- Y4C5 (space group Pbam, #55), Y vacancy hopping, path: the easiest that leads in all three directions: r²SCAN on a learned potential's paths energy barrier for 3D migration 2.47 eV
- Ta2O5 (space group C2/m, #12), O vacancy hopping, ion charge: -2, path: the easiest that leads in all three directions: r²SCAN on a learned potential's paths energy barrier for 3D migration 2.15 eV